Task: estimate the r²SCAN on r²SCAN+rVV10 geometries result for a Si atom (in a molecule with no bond to the surface; bonded to N and 3 C; one of 2 alike) of intact adsorbed SiMe3(NHSiMe3) on adsorbate-free Ir(111) (adsorbed at an areal density of 0.98/nm²) (remark: at best metastable, as a reacted form is lower).
Answer: ground-state QTAIM charge of Si 2.88 e, final-state Bader charge of Si, including the core-hole charge 2.18 e, screening electrons gained by the adsorbate with the core hole (Bader count, which overstates charge transfer) 0.30 and spread of initial-state Si 2p3/2 binding-energy shifts over like sites (maximum minus minimum) 0.09 eV

Q: What does HISS give for an O vacancy near the interface of Al2O3 on Al0.25Ga0.75N(0001) (3.1 Å into the amorphous Al2O3 from interface 1, the Ga face, (0001), of Al0.25Ga0.75N against Al2O3, at a site bonded to 3 Al, Fermi level at the VBM of Al0.25Ga0.75N, against O2 molecules) (remark: one site in one model; not checked against measurements)?
A: The ΔHf (q = +1) is 3.67 eV and the ΔHf (q = 0) is 6.91 eV.

Q: What does binary-encounter-Bethe (BEB) theory on G0W0 levels//ωB97X-D3(BJ) give for gaseous WO2Br (name: bromodioxotungsten) (remark: not checked against measurements)?
A: The maximum total ionisation cross section by electron impact is 11.3 Å² and the electron energy at the ionization cross section maximum is 80 eV.

Q: What does r²SCAN+rVV10 give for the reaction Br* + H* → HBr(g) (recombinative desorption) at an adatom and the nearest rest atom (Ge-Br and Sn-H) on otherwise clean Ge(111)-2×2 with adatoms (1.66 nm² cell)?
A: The transition-state interatomic distance of the Br–H bond made in the reaction is 1.69 angstrom, the d(Sn–H) at the TS (bond cleaved) is 2.02 angstrom, the d(Ge–Br) at the TS (bond cleaved) is 2.91 angstrom and the lower bound on ν_imag at the transition state is 163 cm⁻¹.

Task: estimate the rev-vdW-DF2 result for the band of the Si-O stretch of OH bonded to Si (one mode per cell) at the reacting site after the step O-H* + RuCp2 → O-Ru(C5H5)* + CpH on α-cristobalite SiO2(101) with 4.9 single silanols per nm² (1.6 nm² cell) (remark: such values missed their lab check in r2SCAN+rVV10; the product may have lower forms).
Answer: harmonic vibrational frequency 893 cm⁻¹

Q: What does ωB97X-D3(BJ) give for the gas-phase ligand exchange Mo(CH2CHCH2)Cp(CO)2 + SiH3N(CH3)2 → Mo(N(CH3)2)Cp(CO)2 + SiH3CH2CHCH2?
A: The ΔS‡(298 K, 1 bar) relative to separated reactants on the singlet surface is -222.2 J/(mol K) and the ΔE_ZPE (singlet TS minus separated reactants) is 8.2 kJ mol⁻¹.

Task: estimate the RPBE//rev-vdW-DF2 result for CH₂CO* → CH₂* + CO* on MnP-type RhSi(011) (axes b < a < c), Si termination, 15.2 Si per nm² precoverage (A = 1.58 nm²).
Answer: activation barrier relative to the adsorbed reactant 1.72 eV and transition-state energy referenced to the vapor-phase reactant 0.44 eV

Task: estimate the TASK on r²SCAN geometries result for MgZnO₂:Mo (Pmc2₁, No. 26) with Mo substituting for 3.12% of the Mg (6.6×10²⁰ cm⁻³) (ordered alloy, periodic array of neutral dopants, at the undoped r2SCAN lattice, site symmetry 1, no spin-orbit coupling) (remark: not checked against measurements; another form is close in energy, and other methods may prefer it; dopant states pin the Fermi level, so the carrier count is an estimate).
Answer: EV(doped) − EV(undoped) with the host cores aligned -0.019 eV, spectral weight PKm(k) of the valence band edge state 94 %, Mo-projected weight of the valence-band edge 0.1 %, valence band edge spin splitting (minority minus majority) 0.009 eV, CBM shift upon doping, with host-core alignment -0.028 eV and band-unfolding weight of the CBM state 82 %

Task: estimate the DFT (LDA) result for Zn/Sn co-doped rocksalt GaN with 12.5% Zn and 12.5% Sn on the cation sites (fully relaxed, single Ga₃₆Zn₆Sn₆N₄₈ SQS) (remark: the same calculation in r2SCAN+rVV10 missed its lab check).
Answer: relative energy with respect to the wurtzite phase 726.1 meV per formula unit

Task: estimate the DD-PBE0 on HSE06 geometries result for Ag on In's site in bixbyite In2O3 (Ia-3) (charge -1, spin 1/2, on the In site with 6 O at a mean 2.19 Å, about C2 symmetry, nucleus: In with 6 O at 2.14 to 2.24 Å, 3.77 Å from the atom with the most spin, mean of 2 alike).
Answer: site spin magnetisation (Voronoi-cell integration) 0.001 electrons

Task: estimate the ωB97M-V//r²SCAN+rVV10 result for BF₃ adsorbed on fluorinated anatase TiO₂(101), with 5.2 terminal F and 5.2 bridging F per nm² (0.86 intact molecules per nm²) (remark: not checked against measurements).
Answer: E_ads (negative for stable adsorption) -0.26 eV

Q: What does RPBE on rescaled r²SCAN geometries give for chlorine trapped by the tungsten vacancy in tungsten disilicide (I4/mmm) (nearest neighbors of Cl: 5 Si) (remark: not checked against measurements)?
A: The binding energy of interstitial chlorine to the vacancy excluding ZPE (positive for attraction) is 5.50 eV and the Eb(Cl–vacancy) for interstitial Cl (positive = bound, incl. r²SCAN ZPE) is 5.52 eV.

Task: estimate the PBEsol ΔSCF on r²SCAN+rVV10 geometries result for a Si atom (in Cl3Si; bonded to 3 Cl, and to O of the surface) of reacted SiCl4 (split into Cl3Si (on La and O) and Cl (on La)) on La₂O₃(0001) (hexagonal phase, clean surface) (adsorbed at an areal density of 0.83/nm²) (remark: its lab check passed, but had no case like this; other products may be lower; a little less sure, as it converged slowly).
Answer: Si 2p3/2 core-level binding energy (CLBE, from the surface's pre-adsorption vacuum level, aligned to one measured peak) 107.94 eV

Q: What does rev-vdW-DF2 give for an isolated Pt atom adsorbed on diamond(111) capped by a full monolayer of H, one per top C atom (remark: the same calculation in r2SCAN+rVV10 missed its lab check on barriers; it has partly or wholly broken a bond of the surface)?
A: The adatom migration barrier for hopping in the most favourable direction is 1.568 eV.

Q: What does CCSD(T)//ωB97X-D3(BJ) give for the homogeneous gas reaction in which TaH(CH₃)₂Cl₂ and BH₃ swap ligands to yield TaH₂(CH₃)Cl₂ and BH₂CH₃ (remark: not checked against measurements)?
A: The reaction enthalpy ΔHr (298 K) is -1.7 kJ mol⁻¹.

Q: What does r²SCAN with half a core hole give for an O atom (neighbours Zn at 1.97 Å (which has 4 O), In at 2.10 Å (6 O), In at 2.19 Å (4 O), In at 2.42 Å (7 O); 3.58 Å from the defect) at an O vacancy (charge 0; the missing O was bonded to 3 In and 1 Ga; nearest metals In at 1.9 Å, In at 2.1 Å, In at 2.3 Å, Ga at 2.9 Å and Zn at 3.3 Å) in amorphous InGaZnO_x (In/Ga/Zn molar ratio 3/1/2) (broadened by 1 eV, energy scale aligned to the experimental peak of ZnO) (remark: not checked against measurements; a learned potential made the glass)?
A: The O K-edge XANES peak height (absolute cross section, peak 1 of 4) is 0.92 Mb, the O K-edge XAS intensity at the top of peak 2 of 4 (as a cross section) is 1.03 Mb, the oxygen K-edge X-ray absorption cross section at peak 3 of 4 is 0.75 Mb and the O K-edge absorption cross section at the 4th of 4 peaks is 0.44 Mb.

Task: estimate the ωB97M-V/SMD//B3LYP-D4 result for the aqueous cleavage of the Si-H bond of Si(GeH3)3-H (a cluster model of SiGe) by NH2O⁻ (3 further explicit waters, etchant at 1 mol/L, associative path) (remark: this method missed its lab check).
Answer: electronic energy change on forming the reactant complex from the isolated reactants -30.4 kJ mol⁻¹, ΔEel(separated reactants → intermediate adduct) -53.4 kJ mol⁻¹, electronic energy of TS2 (Si–H bond cleavage and H transfer) relative to separated reactants 31.6 kJ mol⁻¹ and ΔE_elec of the product complex vs. separated reactants -85.3 kJ mol⁻¹

Task: estimate the r²SCAN-D4//ωB97X-D3(BJ) result for the gas-phase dissociative ionization e⁻ + Ti(SiMe3)(OMe)3 → Ti(SiMe3)(OMe)2⁺ (rearranged) + OCH3 + 2 e⁻ (remark: not checked against measurements).
Answer: 0 K thermochemical threshold energy 10.15 eV

Q: What does HISS give for interstitial H in amorphous In-Ga-Sn oxide (In:Ga:Sn = 4:1:1) (mean over samples) (remark: a learned potential made the glass; the activation energy is too high, to judge by measurements on In-Ga-Zn oxides)?
A: The percolation barrier for migration, referenced to the deepest site, charge +1 is 1.52 eV.

Task: estimate the DFT-HSE06 result for the As-Be pair (As(N)–Be(Ga)) in hexagonal gallium nitride (charge 0, spin 1/2, about Cs symmetry, nucleus: N with 1 Be at 1.73 Å and 3 Ga at 1.94 to 1.98 Å, 3.02 Å from the atom with the most spin).
Answer: isotropic part of the nitrogen-14 hyperfine tensor 10.8 MHz, dipolar hyperfine coupling T of ¹⁴N (A∥ = A_iso + 2T) 3.69 MHz, site spin magnetisation (Voronoi-cell integration) 0.070 electrons, Ns↑ − Ns↓ in the atom's PAW sphere 0.004 electrons and local p-channel spin population (PAW-sphere projection) 0.049 electrons

Q: What does PW6B95-D3(BJ)//ωB97X-D3(BJ) give for the complex of Nb(C₂H₅)(CH₃)₃Cl with Zn(C₂H₅)Cl formed when Nb(CH₃)₃Cl₂ and Zn(C₂H₅)₂ exchange ligands in the gas phase (singlet state) (remark: not checked against measurements)?
A: The relative enthalpy ΔH at 298 K (isolated reactants taken as zero) is -39.2 kJ mol⁻¹.

Task: estimate the LC-ωPBE-D3(BJ)/SMD//B3LYP-D4 result for the aqueous cleavage of the Si-O bond of Si(OH)3-OPO(OH)2 (a cluster model of phosphosilicate glass) by water (helped by NH3) (3 further explicit waters, etchant at 1 mol/L, associative path) (remark: this method missed its lab check).
Answer: Gibbs free energy of association of the separated reactants into the reactant complex at 25 °C -65.0 kJ mol⁻¹, Gibbs free energy of the first transition state (Si-O bond formation and H transfer) relative to the separated reactants at 25 °C -16.7 kJ mol⁻¹, Gibbs free energy of the intermediate (adduct) relative to the separated reactants at 25 °C -21.0 kJ mol⁻¹ and product-complex free energy at 25 °C, referenced to the free reactants -59.3 kJ mol⁻¹

Q: What does HSE06-D3(BJ)//r²SCAN+rVV10 with a ωB97M-V cluster correction give for the etch step (*N)2(*NH)SiF + HCl(g) + NH3(g) → (*N)2SiClF···*NH2 + NH3(g) (HCl adding across the Si-N back bond (to *NH), with NH3 as the proton's relay) on NH₂/NH-terminated β-Si₃N₄(0001) (6.0 NH₂/nm², 6.0 NH/nm²) (in-plane cell area of 1.50 nm²) (remark: r2SCAN+rVV10 missed its lab check on barriers; a higher saddle may lie on the way; a proton is already shared or passed in the adsorbed state; the saddle covers only a later part of the step)?
A: The reaction barrier measured from the adsorbed initial state is 2.96 eV.

Q: What does HSE06 on r²SCAN+rVV10 geometries give for an NbOI2-type monolayer of NbOClBr (Cl above, Br below) (relaxed from a polar start) (remark: not checked against measurements)?
A: The calculated bandgap is 1.84 eV.